A Sc$_{\mathrm{Ti}}$ center (site 2 of 2) in Ca$_3$LaTi$_4$O$_{12}$ (Pm, monoclinic) (substituted fraction x = 1/8) was studied in WC, where its electronic density of states near the Fermi level (within about 0.4 eV) equals 0.147 states/eV per atom. Within PBEsol, Li$_3$Ba$_2$NbN$_4$ (C2/c, monoclinic) is found to have a V/N of 14.9 Å³/atom. Sr$_3$EuMg$_4$Bi$_8$ (Amm2, orthorhombic) was studied in HSEsol (remark: doubtful: it includes the strain energy of another functional's geometry), where its EuMgBi$_2$–SrMgBi$_2$ mixing energy (I4/mmm endmembers as reference) equals -1.327 meV/atom. simple cubic polonium was studied in r2SCAN, where its electronic density of states near the Fermi level (within about 0.2 eV) equals 0.557 states/eV per atom and its Fermi-surface average of v$_F$ equals 16.96 10⁵ m/s. TiCuSn$_4$ (P4/mcc, tetragonal) was studied in MACE-MPA-0 (machine-learned potential) (remark: without LO-TO splitting), where its maximum zone-center phonon frequency (no LO-TO splitting) equals 254 cm-1. The (001) surface of LiGaSi2O6 (C2/c) (5.0 Å film) was studied in r2SCAN, where its VBM depth below vacuum equals 6.54 eV. A neutral Al$_{\mathrm{P}}$ center (next to 3 Al and 1 Ga) in Ga$_2$Al$_2$NP$_3$ (R3m, rhombohedral) (32-atom supercell) was studied in r²SCAN+D3(BJ) (remark: doubtful: the moment doesn't fit the electron count, so bands are partly filled on this k-mesh), where its calculated gap between the highest occupied and lowest unoccupied levels equals 0.000 eV. Within r2SCAN, a neutral Va$_{\mathrm{O}}$ center (site 2 of 3) in Mg$_4$Zn$_3$O$_7$ (R3, rhombohedral) (28-atom cell, chemical potentials of the pure elements) is found to have an E$_{form}$ of 5.71 eV. Pb$_4$S$_2$SeTe (C2/m, monoclinic) was studied in PET-OMat-S (machine-learned potential) (remark: without LO-TO splitting), where its maximum zone-center phonon frequency (no LO-TO splitting) equals 174 cm-1. The (001) surface of potassium dichloroiodate(I) (KICl$_2$) (C2/c, monoclinic) (8.7 Å thick film) was studied in LDA, where its VBM depth below vacuum equals 6.51 eV. A Cr$_{\mathrm{V}}$ center (site 2 of 3) in V$_5$Pd (C2/m, monoclinic) (substituted fraction x = 1/20) was studied in r2SCAN, where its cell length a equals 4.364 angstrom, its lattice parameter b equals 12.26 angstrom, its lattice constant c equals 2.995 angstrom, its doped-site bond distance d$_{avg}$, averaged over the 14 nearest neighbours equals 2.745 angstrom and its relative change in volume per atom equals -0.552 %. Within r2SCAN, a (100) film of ScAlGe (about 8 Å thick, orientation given in the ordered crystal's axes, with indium in place of the outermost aluminum) is found to have a workfunction of 3.20 eV. Within r2SCAN, the (010) surface of Ta$_2$Rh$_3$ (Fdd2, orthorhombic) (13.1 Å thick film) is found to have a surface formation energy of 2.89 J m-2. Within HISS, the (11-20) surface of SrAgBi (P63mc) (7.3 Å film) is found to have a CBM depth below vacuum of 3.64 eV. The (100) surface of Cu$_3$Sn (I4/mmm, tetragonal) (7.7 Å thick film) was studied in HSE06, where its calculated band gap equals 0.00 eV. Measurements on bulk Cu3Sn (phase not stated) find a band gap of 0 eV (a metal, no gap). Within HSE06, a neutral Si vacancy (8-fold site) in TiCo6Si5 (P2/m) (48-atom cell) is found to have an electronic density of states near the Fermi level (within about 0.4 eV) of 0.214 states/eV per atom, a spin polarization near E$_F$ of 42.14 % and a largest single-site spin moment (m$_{max}$) of 1.189 μB. Within PET-OMAD-S (machine-learned potential), Zr$_4$BTe$_4$ (C2/m, monoclinic) (remark: without LO-TO splitting) is found to have a maximum zone-center phonon frequency (no LO-TO splitting) of 567 cm-1. The (110) surface of TiTa$_2$C$_2$ (C2/c, monoclinic) (13.3 Å thick film) was studied in PET-OMAD-S (machine-learned potential), where its surface formation energy equals 3.72 J m-2. A neutral Va$_{\mathrm{C}}$ center (next to 6 Hf) in Hf$_5$ZrC$_3$N$_3$ (Amm2, orthorhombic) (24-atom supercell) was studied in HSE06, where its electronic density of states near the Fermi level (within about 0.4 eV) equals 0.217 states/eV per atom. A Lu$_{\mathrm{Te}}$ center (3-fold site) in rhombohedral arsenic tritelluride (substituted fraction x = 1/21) was studied in SevenNet-l3i5+D3(BJ) (machine-learned potential), where its substitutional energy equals -1.61 eV. The (110) surface of Na2Tl3Br5 (C2/m) (8.4 Å film) was studied in GAM, where its CBM depth below vacuum equals 2.54 eV. A neutral Mg$_{\mathrm{Ga}}$ center (14-fold site) in MgRu$_4$FeGa$_2$ (P4/mmm, tetragonal) (32-atom cell, chemical potentials of the pure elements) was studied in AM05 (remark: not the ground state; doubtful: it includes the strain energy of another functional's geometry), where its E$_{form}$ equals 1.48 eV. Within r2SCAN, the (11$\bar{2}$0) surface of YZrN$_2$ (R$\bar{3}$m, rhombohedral) (13.2 Å thick film) is found to have a nearest-neighbor distance averaged over all atoms of 2.250 angstrom, an extent of the slab's atomic coordinates along the surface normal of 11.75 angstrom and a separation of the closest pair of atoms of 2.128 angstrom. A neutral Ga$_{\mathrm{Sb}}$ center (site 2 of 7) in GaAl$_6$Sb$_7$ (R3m, rhombohedral) (42-atom supercell) was studied in r2SCAN, where its average outward movement of the atoms coordinating the defect site equals -0.150 angstrom and its displacement d$_{max}$ of the most displaced host atom equals 0.157 angstrom.